First-principles data

* ZrVSiGe in Pmm2: GGA-PBE density of states within about 0.2 eV of the Fermi level 0.902 states/eV per atom, mean Fermi velocity 2.879 10⁵ m/s
* AgCuGa in R3m: GGA-PBEsol (remark: doubtful) density of states within about 0.2 eV of the Fermi level 0.304 states/eV per atom